Calculated properties

r2SCAN meta-GGA gives PtNi2Ti2 [P4/mbm] a minimum Ti–Ni interatomic distance of 2.40 angstrom and a minimum Ni–Pt interatomic distance of 2.68 angstrom.
r2SCAN meta-GGA predicts that UPuNiPt [F-43m] has an ε′(633 nm) of 4.1 and an imaginary part of the dielectric constant at a wavelength of 633 nm of 33.
r2SCAN meta-GGA gives Ru2LaGeP [I4mm] an ε′(633 nm) of 8.4 and an imaginary part of the dielectric constant at a wavelength of 633 nm of 15.
r2SCAN meta-GGA gives CrRhIr3 [Cm] an average QTAIM atomic volume of Cr of 9.3 Å^3, an average QTAIM atomic volume of Rh of 13.6 Å^3 and an average QTAIM atomic volume of Ir of 15.5 Å^3.
r²SCAN shifted to the HSE06 gap predicts that α-P3N5 [C2/c] has a static index of refraction (electronic only) of 1.90, an optical dielectric constant of 3.61, an index of refraction at 589 nm of 1.93, a long-wavelength Δn of 0.093, a birefringence value (Δn) at λ = 589 nm of 0.097 and a reciprocal dispersive power of 43.
r2SCAN meta-GGA predicts that CoSrGe2 [R-3m] has a perceptual lightness L* of 70, a CIE 1976 a* coordinate of 2, a b* of 8 and a chroma (C*_ab) of 9.
r2SCAN meta-GGA gives MgSeO4 [Cmcm] a hydrostatic pressure coefficient of the energy gap of 24.7 meV/GPa, a calculated ∂E_g/∂(ln V) of -1.56 eV and an incompressibility K of 63.2 GPa.
r²SCAN+rVV10 shifted to the HSE06 gap gives USrK2Te4 [P2/m] a refractive index at 589 nm at 28° to the c axis of 2.38, a refractive index n_b at 589 nm of 2.64 and a 589 nm refractive index along an indicatrix axis inclined at 10° to a of 2.75.